crystal; symmetry; theory; result
ScMgBe2B8; #38; DFT (r2SCAN); "density 2.85 g cm⁻³; decomposition energy (negative if stable) 39 meV/atom; cohesive energy Ec 5.54 eV per atom; DOS at EF 0.15 per eV per atom"
LaGd4Y3O8Te2F4; #38; DFT (r2SCAN); "density 6.79 g cm⁻³; decomposition energy (negative if stable) 21 meV/atom; cohesive energy Ec 6.59 eV per atom"
CsK7Br2; R-3m; DFT (r2SCAN); "density 1.48 g cm⁻³; decomposition energy (negative if stable) 29 meV/atom; cohesive energy Ec 1.71 eV per atom; DOS at EF 0.50 per eV per atom"
BaMgZnS3; #31; DFT (r2SCAN); "density 3.50 g cm⁻³; decomposition energy (negative if stable) 130 meV/atom; cohesive energy Ec 3.92 eV per atom"
CaPt2Al2; I4/mmm; DFT (r2SCAN); "density 8.59 g cm⁻³; decomposition energy (negative if stable) -23 meV/atom; cohesive energy Ec 5.23 eV per atom; DOS at EF 0.39 per eV per atom"
Tl2HgS2; I4/mmm; r2SCAN+rVV10; "density 7.44 g cm⁻³; decomposition energy (negative if stable) 114 meV/atom; cohesive energy Ec 2.56 eV per atom"
Sc5TiN6; #12; DFT (r2SCAN); "density 4.50 g cm⁻³; decomposition energy (negative if stable) -3 meV/atom; cohesive energy Ec 6.60 eV per atom; DOS at EF 0.14 per eV per atom"
Ta2NbN3; #189; DFT (r2SCAN); "density 12.09 g cm⁻³; decomposition energy (negative if stable) -7 meV/atom; cohesive energy Ec 7.48 eV per atom; DOS at EF 0.10 per eV per atom"
Cs2MgTiSi2; #115; DFT (r2SCAN); "density 3.47 g cm⁻³; decomposition energy (negative if stable) 221 meV/atom; cohesive energy Ec 2.97 eV per atom"
BeAlB6; #64; DFT (r2SCAN); "density 2.48 g cm⁻³; cohesive energy Ec 5.43 eV per atom; DOS at EF 0.062 per eV per atom"
magnesium iodate; #205; DFT (r2SCAN); "density 4.04 g cm⁻³; cohesive energy Ec 3.31 eV per atom"
CuMn2P2N5; #36; r2SCAN+rVV10; "density 4.87 g cm⁻³; decomposition energy (negative if stable) 8 meV/atom; cohesive energy Ec 4.77 eV per atom"